Computed values

- CrAlP [I4mm]: DFT-HSE06 complexity factor of the holes in HSE06 3.5, hole mass in HSE06, in the lightest direction 0.46 mₑ, hole mass in HSE06, in the heaviest direction 32.98 mₑ, least vertical distance from the holes' band to the next, near its edge, in HSE06 1.11 eV, assured complexity factor of the holes in HSE06 2.6, assured density-of-states mass of the holes in HSE06 1.24 mₑ
- ZrTeSe2 [P2_1/m], carriers: both: DFT-HSE06 complexity factor of the holes in HSE06 3.9, assured complexity factor of the holes in HSE06 3.9, least vertical distance from the holes' band to the next, near its edge, in HSE06 0.43 eV, contrast between the electrons' and the holes' directions in HSE06 95.2, mean mass of the heavier carrier in HSE06 0.39 mₑ